{"formula": "regular Si-Si bond with added 2 H near the interface of SiO2 on relaxed Si0.5Ge0.5(001)", "case": "distance from interface 2 into the Si0.5Ge0.5: 0.7 Å", "xc": "TASK", "remark": "one site in one model; shallow levels aren't counted", "q (E_VBM ≤ EF ≤ E_CBM, Si0.5Ge0.5) [e]": 0.00}
{"formula": "gas-phase ion-pair formation e⁻ + PCl2(hmds) → PCl(hmds)⁺ + Cl⁻ + e⁻", "case": "hmds: bis(trimethylsilyl)amido", "xc": "r2SCAN-D4//ωB97X-D3(BJ)", "remark": "not checked against measurements", "thermodynamic threshold (T = 0 K) [eV]": 6.21}
{"formula": "F-terminated Si(100)-(2×1) (one F per dimer atom)", "case": "etch step (*Si)2(*SiF)SiF + NF3(g) → (*Si)(*SiF)SiF2 + *Si(NF2) (NF3 breaking the Si-Si back bond), periodic slab with a lateral area of 1.18 nm²", "xc": "rev-vdW-DF2//r2SCAN+rVV10", "remark": "r2SCAN+rVV10 missed its lab check on barriers; a lower path may exist; other bonds change too", "forward barrier from the adsorbed state [eV]": 0.31, "E(TS) − E(separated reactants) [eV]": 0.13, "reverse activation energy [eV]": 1.87, "ΔE‡_overall (maximum of Ej − Ei with state j after state i) [eV]": 0.31}
{"formula": "bare monoclinic-phase ZrO2 (-111) substrate", "case": "Mg atom (bonded to 3 C, and to 3 O of the surface) of intact adsorbed MgCp2, adsorbed at a surface density of 0.75 × 10¹⁴ per cm²", "xc": "r2SCAN ΔSCF on r2SCAN+rVV10 geometries", "remark": "not checked against measurements; partly dissociated, with a bond stretched by over 18%", "core-level Mg 2p3/2 binding-energy shift relative to Mg bonded to 10 C in gaseous MgCp2 [eV]": -1.44, "initial-state part of the Mg 2p3/2 shift (relative to Mg bonded to 10 C in gaseous MgCp2) [eV]": -0.06, "final-state (screening) part of the Mg 2p3/2 shift (relative to Mg bonded to 10 C in gaseous MgCp2) [eV]": -1.38}
{"formula": "lone Mn atom adsorbed on Ir(111) with both in-plane lattice constants expanded by 3%", "xc": "transition-state theory on PBEsol with r2SCAN+rVV10's prefactor", "remark": "not checked against measurements", "hopping rate per path in the easiest direction at 25 °C [s⁻¹]": 7e+07, "hopping rate per path in the easiest direction at 100 °C [s⁻¹]": 5.8e+08, "hopping rate per path in the easiest direction at 250 °C [s⁻¹]": 6.5e+09, "hopping rate per path in the easiest direction at 400 °C [s⁻¹]": 2.5e+10}
{"formula": "amorphous In-Zn-O with In:Zn = 1:2", "case": "O atom (bonded to 2 In and 2 Zn at 1.98 to 2.22 Å) (the higher in coupling of 2 such), undefected host, quenched structure no. 7", "xc": "HSE06 on r2SCAN geometries", "remark": "such values missed their lab check; a learned potential made the glass", "¹⁷O NMR quadrupolar coupling parameter C_Q [MHz]": 2.98}
{"formula": "interstitial O near the interface of amorphous HfO2 on amorphous In2O3", "case": "1.1 Å into the amorphous In2O3 from interface 2, bonded to 2 In + 1 O at charge +2, bonded to 1 Hf + 3 In at charge -2, Fermi level at the VBM of amorphous In2O3, against O2 molecules", "xc": "HISS", "remark": "one site in one model; includes a wider rearrangement of the stack; the defect moves or rebonds away from this site; not converged with the cell's size; its depth differs with its charge; not checked against measurements", "defect formation energy in charge state +2 [eV]": -3.55}
{"formula": "aqueous-phase [Ni(NH3)5(H2O)]3+", "case": "octahedral structure, 2S + 1 = 2", "xc": "B3LYP-D4/C-PCM with 12 explicit outer waters", "avg. d(Ni–NH3) [Å]": 1.989, "Ni–water bond distance (avg.) [Å]": 2.206, "number of solute–H···OH₂ hydrogen bonds to the outer waters": 8, "number of H-bonds accepted from outer-shell waters": 0.00}
{"formula": "the gas-phase protolysis Ti(NH2)Cl3 + NH3 → Ti(NH2)2Cl2 + HCl", "xc": "transition-state theory with Eckart tunneling on PW6B95-D3(BJ)//ωB97X-D3(BJ)", "remark": "the same calculation in ωB97M-V missed its lab check on rates", "log10(k∞/cm³ molecule⁻¹ s⁻¹) at 100 °C": -23.4, "log10(k∞/cm³ molecule⁻¹ s⁻¹) at 200 °C": -21.4, "log10(k∞/cm³ molecule⁻¹ s⁻¹) at 300 °C": -20.1, "log10(k∞/cm³ molecule⁻¹ s⁻¹) at 400 °C": -19.1}
{"formula": "ZrN", "sg": "Fm-3m, #225", "case": "stretched along [221], otherwise unconstrained", "xc": "RPBE", "true tensile stress at 15% strain [GPa]": 37.0, "true tensile stress at 17.5% strain [GPa]": 39.7, "true tensile stress at 20% strain [GPa]": 41.5, "true tensile stress at 22.5% strain [GPa]": 42.7, "true tensile stress at 25% strain [GPa]": 43.3, "true tensile stress at 27.5% strain [GPa]": 43.6}
{"formula": "polar orthorhombic (Pca21) HfO2 with La on 6.25% of the cation sites and Ta on 6.25% of the cation sites", "case": "(001) film at -2% biaxial strain, one quasi-random Hf28La2Ta2O64 cell, uniform polarization reversal with oxygen crossing the cation planes, through Pbcm", "xc": "HSE06 on r2SCAN+rVV10 geometries", "calculated energy band gap (at the transition state) [eV]": 5.2}
{"formula": "amorphous oxide with a metal composition of In:Ga:Zn = 1:4:1", "case": "O atom (neighbours Ga at 1.81 Å (which has 4 O), Zn at 1.92 Å (4 O), Zn at 1.97 Å (4 O); 2.63 Å from the defect) at an O vacancy (charge +2; the missing O was bonded to 2 Ga and 2 Zn; nearest metals Ga at 2.0 Å, Zn at 2.4 Å, Ga at 2.8 Å, Zn at 2.9 Å and Zn at 3.3 Å), 1 eV smearing, energy calibration from the experimental ZnO peak position", "xc": "LAK with a full core hole on r2SCAN geometries", "remark": "not checked against measurements; a learned potential made the glass", "peak absorption cross section at the oxygen K edge (1st peak out of 6) [Mb]": 1.00, "σ_abs at O K-edge peak 2 of 6 [Mb]": 0.80, "σ_abs at the 3rd of 6 O K-edge peaks [Mb]": 0.81, "O K-edge NEXAFS peak height (absolute cross section, 4th of 6 peaks) [Mb]": 0.74, "O K-edge NEXAFS peak height (absolute cross section, 5th of 6 peaks) [Mb]": 0.42, "O K-edge NEXAFS peak height (absolute cross section, 6th of 6 peaks) [Mb]": 0.51}
{"formula": "2H-MoSe2 (P63/mmc) with F on 6.25% of the Se sites (2.0×10²¹ cm⁻³)", "case": "bulk layered crystal, periodic array of neutral dopants, at the undoped r2SCAN+rVV10 lattice, site symmetry m, no spin-orbit coupling", "xc": "HSE06 on r2SCAN+rVV10 geometries", "remark": "not checked against measurements; another form is close in energy, and other methods may prefer it", "energy of the conduction-band valley at fractional position 0.25 along the K→H line relative to the conduction-band minimum, undoped host [eV]": 0.172, "energy depth of the K valence valley under the valence band edge, undoped host [eV]": 0.274, "change upon doping in how far the K valence valley lies below the VBM [eV]": 0.002}
{"formula": "H-covered AlN(000-1) surface", "case": "reaction NH2(g) + H* → NH3(g) (abstraction by a radical) at a surface N atom, θ(H) = 3/4 of atop sites, 1.00 nm² surface cell", "xc": "transition-state theory on HSE06-D3(BJ)//r2SCAN+rVV10", "remark": "r2SCAN+rVV10 missed its lab check on barriers; the barrier may be largely the molecule's release from another site", "log10 of the pseudo-first-order rate constant (s⁻¹) for reaction of a free site with the gas at 1 Torr and 1100 °C": 3.5, "log10 of the pseudo-first-order rate constant (s⁻¹) for reaction of a free site with the gas at 1 Torr and 1350 °C": 3.7, "log10 of the pseudo-first-order rate constant (s⁻¹) for reaction of a free site with the gas at 1 Torr and 1600 °C": 3.8}
{"formula": "surface step SiH3N(CH3)2* → SiH2N(CH3)2* + H* on the Ni termination of δ-Ni2Si(100) (cell axes b < a < c) covered beforehand with 2.9 PF3 per nm²", "case": "simulation cell of 1.05 nm² in the surface plane", "xc": "optB88-vdW//rev-vdW-DF2", "remark": "the same calculation in rev-vdW-DF2 missed its lab check on clean surfaces' barriers; the layer rearranges into a higher form than its reference, and a lower one may exist; an adsorbed state may be short-lived; it may split as it lands", "barrier height from the adsorbed reactant to the transition state [eV]": 0.14}
{"formula": "amorphous Ga-Zn-O with Ga:Zn = 1:5", "case": "Zn atom (bonded to 4 O at 1.91 to 2.17 Å), undefected host, quenched structure no. 7", "xc": "r²SCAN", "remark": "such values missed their lab check; a learned potential made the glass", "C_Q(⁶⁷Zn) [MHz]": 28.3, "EFG tensor asymmetry": 0.47}
{"formula": "thermal ALD of TaN on N-terminated ε-TaN(10-11) from TaBr5, then NH3", "case": "doses: 10 Pa for 2 s then 100 Pa for 10 s, with 5 s purges", "xc": "a mean-field microkinetic model on rev-vdW-DF2 (worse than guessing on published processes)", "remark": "this model missed its lab check; the model lacks some of a nitride's states, so a lack of growth may be false; no growth of TaN; that may be false, as this functional puts deposition too far uphill", "net growth per cycle (GPC) of N at 100 °C [atoms/nm²]": 0.00, "net growth per cycle (GPC) of Ta at 100 °C [atoms/nm²]": 0.00, "net growth per cycle (GPC) of N at 200 °C [atoms/nm²]": 0.00, "net growth per cycle (GPC) of Ta at 200 °C [atoms/nm²]": 0.00, "net growth per cycle (GPC) of N at 300 °C [atoms/nm²]": 0.00, "net growth per cycle (GPC) of Ta at 300 °C [atoms/nm²]": 0.00}
{"formula": "fluorinated m-HfO2(-111) at a coverage of 18.3 F atoms nm⁻²", "case": "C atom (bonded to 2 H and 2 C; one of 2 alike) of intact adsorbed BuSH, adsorbed at a surface density of 0.76 × 10¹⁴ per cm²", "xc": "r2SCAN ΔSCF on r2SCAN+rVV10 geometries", "remark": "its lab check passed, but had no case like this; the surface is metastable, as it has a lower form; a bond of the surface opens", "C 1s core-level binding energy (CLBE, from the surface's pre-adsorption vacuum level, aligned to one measured peak) [eV]": 290.65}
{"formula": "HfSiO4", "sg": "I41/amd", "case": "Nb on Si's site", "xc": "DD-RSH-CAM", "remark": "this method missed its lab check on levels", "emission FWHM at 300 K for hole capture in charge state 0 [eV]": 0.83}
{"formula": "AlSb:Sn (F-43m, [Sn] = 1.1×10²¹ cm⁻³, 6.25% of the Al sublattice)", "case": "regular array of uncharged dopant atoms, r2SCAN+rVV10-optimized cell of the undoped host, spin-orbit effects omitted", "xc": "r²SCAN", "remark": "not checked against measurements; its carriers are neither clearly free nor bound", "Ec(L) − E_CBM in the undoped host [eV]": 0.229, "position of the Γ conduction-band minimum relative to Ec before doping [eV]": 0.626}
{"formula": "amorphous In-Zn-O with In:Zn = 5:1", "case": "O atom (neighbours Zn at 2.03 Å (which has 5 O), In at 2.20 Å (5 O), In at 2.23 Å (5 O), In at 2.32 Å (6 O)), sample 4, generated by quenching, no defect introduced, smeared by 1 eV, energy axis anchored to the peak position measured for ZnO", "xc": "r2SCAN with a full core hole", "remark": "such values missed their lab check; a learned potential made the glass", "O K-edge absorption onset at a cross section of 0.25 Mb [eV]": 531.08, "spectral centroid Ec of the oxygen K-edge absorption in the range 528 to 548 eV [eV]": 538.04, "1st peak energy in O K-XANES (of 4 peaks) [eV]": 532.8, "position of the 2nd of 4 oxygen K-edge absorption peaks [eV]": 535.9, "hν at O K-edge XAS peak 3 of 4 [eV]": 538.6, "4th peak energy in O K-XANES (of 4 peaks) [eV]": 542.5}
{"formula": "H interstitial near the polar-face interfaces of SiO2 on 4H-SiC, model 3", "case": "4.7 Å into the 4H-SiC from interface 2, the C face, (000-1), of 4H-SiC against SiO2, bonded to 1 C at charge +1, bonded to 3 Si at charge -1", "xc": "HSE", "remark": "one site in one model; this method missed its lab check; includes rebonding", "configuration-coordinate difference ΔQ between the +1 and -1 charge states [amu^½ Å]": 2.4}
{"formula": "CuAu-type In0.5Ga0.5As", "case": "defect pair of Te replacing As and a missing Ga atom, chemically ordered alloy, most stable configuration at every charge state", "xc": "HSE", "remark": "not checked against measurements", "defect level E(-1/-2) − Ev, hydrostatic strain with ΔV/V₀ = -1.5% [eV]": 0.339, "defect level E(-1/-2) − Ev, hydrostatic strain with ΔV/V₀ = +1.5% [eV]": 0.372, "CTL (-1/-2) referenced to the valence band edge, -2% in-plane biaxial strain on (001) [eV]": 0.243, "CTL (-1/-2) referenced to the valence band edge, +2% in-plane biaxial strain on (001) [eV]": 0.426, "thermodynamic transition level (-1/-2) relative to the valence band maximum, uniaxial stress along [100] (tetragonal axes) giving -1% strain, energetically preferred orientation [eV]": 0.295, "thermodynamic transition level (-1/-2) relative to the valence band maximum, uniaxial stress along [100] (tetragonal axes) giving +1% strain, energetically preferred orientation [eV]": 0.350}
{"formula": "ligand-exchange pathway from TiBr4 + Ga(CH3)3 to Ti(CH3)Br3 + Ga(CH3)2Br in the gas phase", "xc": "CCSD(T)//ωB97X-D3(BJ)", "remark": "not checked against measurements", "reaction enthalpy ΔHr (298 K) [kJ/mol]": 5.5}
{"formula": "TiN", "sg": "Fm-3m, #225", "case": "freestanding 5.08 nm (100) film, 24-monolayer film, J ∥ [001], 300 K", "xc": "PBEsol on rescaled r2SCAN geometries", "remark": "not checked against measurements", "ballistic conductance per width G/W at -0.2 eV relative to the Fermi level [G₀/nm]": 68.0, "ballistic conductance per width G/W at -0.1 eV relative to the Fermi level [G₀/nm]": 70.7, "ballistic conductance per width G/W at +0.1 eV relative to the Fermi level [G₀/nm]": 74.4, "ballistic conductance per width G/W at +0.2 eV relative to the Fermi level [G₀/nm]": 77.3}
{"formula": "W(001)/o-Hf0.5Zr0.5O2/W(001) capacitor", "case": "O atom (bonded to 2 W at 2.05 to 2.18 Å and 2 Hf at 2.14 to 2.21 Å; 3.9 Å from the defect's centre; 1.6 Å into the orthorhombic Hf0.5Zr0.5O2 from the electrode's outer plane that the polarization points towards) at F on O's site (2.1 Å into the orthorhombic Hf0.5Zr0.5O2 from the electrode's outer plane that the polarization points towards) in a stack", "xc": "LAK ΔSCF on r2SCAN geometries", "remark": "atoms' shifts narrowly missed their lab check; one small model of the interface; the oxide's binding energies are probably too high", "O 1s XPS peak position in binding energy (EF = 0, calibrated to one measured peak) [eV]": 531.02}
{"formula": "diffusion of the pair of substitutional Ru and a vacancy on Rh sites in bulk CsCl-type RhAl", "xc": "RPBE", "remark": "not checked against measurements", "migration energy [eV]": 3.76}
{"formula": "α-Al2O3(0001) hydroxylated to 15.3 bridge-bonded OH per nm²", "case": "ordered monolayer of the aminosilane C10H12F5NSi (O-H* + R-SiMe2(NMe2) → O-SiMe2R* + HNMe2, R = pentafluorophenyl)", "xc": "optB88-vdW on rev-vdW-DF2 geometries", "remark": "not checked against measurements; a small difference, which magnifies errors", "grafting energy per additional molecule between grafting densities of 2.04 and 2.56 nm⁻² (negative = favourable) [eV]": 0.7}
{"formula": "ZnO", "sg": "P63mc", "case": "Na on Zn's site at the perfect basal screw dislocation, Burgers vector 1/3⟨11-20⟩, line along ⟨11-20⟩, core structure: shuffle set, in the middle of a six-membered ring, one defect per 12.9 Å of line", "xc": "HSE06 on r2SCAN geometries", "remark": "the same calculation in r2SCAN missed its lab check in Si", "defect–dislocation interaction energy, attraction counted as positive, Fermi energy 0.03 eV above the valence band edge [eV]": 0.61, "defect–dislocation interaction energy, attraction counted as positive, Fermi energy 2.46 eV above the valence band edge [eV]": 0.61}
{"formula": "amorphous SiO2 with 4.1 OH per nm²", "case": "band of the Si-O stretch of O bonded to Hf and Si (mixed with the Si-O stretch of OH bonded to Si; one mode per cell) at the reacting site before the step O-H* + O-Hf(C5H5)(NMe2)2* → (O)2Hf(C5H5)(NMe2)* + HNMe2 (earlier: HfCp(NMe2)3 binds at O-H and loses NMe2 as HNMe2), 1.5 nm² cell", "xc": "rev-vdW-DF2", "remark": "one small patch, and a learned potential made the glass", "average length of the stretching bonds [Å]": 1.627}
{"formula": "ZrS2 monolayer supported on a polar α-In2Se3-like Al2Se3 monolayer", "case": "1×1 stacked on 1×1, lattice mismatch accommodated by straining the polar layer, when its dipole moment, initially directed away from ZrS2, is reversed", "xc": "rev-vdW-DF2", "remark": "not checked against measurements; rough, as the gap is nearly or fully closed", "change in the electrostatic potential step ΔV (vacuum above minus vacuum below) [V]": 2.758, "valence-band offset shift Δ[Ev(ZrS2) − Ev(polar layer)] [eV]": -0.968, "Δ[E_CBM(ZrS2) − E_CBM(polar layer)] [eV]": -1.024, "change in the average electrostatic potential at the ZrS2 atoms relative to that at the polar-layer atoms [V]": 0.997}
{"formula": "Langmuir–Hinshelwood step Rh(CH2CHCH2)3* + O* → Rh(CH2CHCH2)2* + CH2CH(CH2)O* on the (211) surface of Rh precovered with 7.9 O per nm²", "case": "simulation cell of 1.78 nm² in the surface plane", "xc": "optB88-vdW//rev-vdW-DF2", "remark": "the same calculation in rev-vdW-DF2 missed its lab check on clean surfaces' barriers; the barrier may be far too high, as the path may not begin at the reactant's lowest pose; the surface itself rearranges; the layer rearranges into a higher form than its reference, and a lower one may exist; only an estimate, as no saddle converged; it binds differently on the clean surface; the clean surface's cell may differ in width; the clean surface's value is doubtful", "difference in gas-referenced transition-state energy between the covered and clean surfaces (covered − clean) [eV]": 4.16}